Ca3Ag2AuPSb2 (space group Amm2) was studied in PBEsol, where its theoretical electronic band gap equals 0.00 eV.